DFT results

KYAs2O7 (No. 5) by DFT (r2SCAN) => density of states effective mass for electrons 0.54 mₑ, N_c at 300 K 1e+19 per cm³, energy separation between the two lowest conduction bands 1.87 eV, hole mass 9.4 mₑ, density of states effective mass of holes 15 mₑ, N_v at 300 K 1.4e+21 per cm³
Fe6Ni2Pt (C2/m) by DFT (r2SCAN) => elastic stiffness constant C11 299 GPa, elastic stiffness constant C12 179 GPa, elastic stiffness constant C13 118 GPa, elastic stiffness constant C22 194 GPa, elastic stiffness constant C23 187 GPa, elastic stiffness constant C33 268 GPa
Sr7Pt3 (Pnma) by DFT (r2SCAN) => Pt 5d electron count per atom (filled states) 9.6, normalized first moment of the occupied Pt 5d projected density of states about E_F -2.87 eV
CuMg4O5 (No. 139) by DFT (r2SCAN) => shear elastic modulus 115 GPa, Young's modulus 283 GPa, Poisson ratio 0.23, mass per unit volume 4.30 g/cm3, B 173 GPa, A_U 0.19